Simulation summary

| Formula | Symmetry | Method | Result |
|---|---|---|---|
| CHf₂Zn | R3m, rhombohedral | DFT (r2SCAN) | shortest Hf–C distance 2.24 Å; shortest Hf–Zn distance 2.97 Å |
| AgAl₂Zn₃ | Pmc2₁, orthorhombic | DFT (r2SCAN) | Vzz(Ag) 1.99 ×10²¹ V/m²; silver electric field gradient (EFG) asymmetry parameter 0.81 |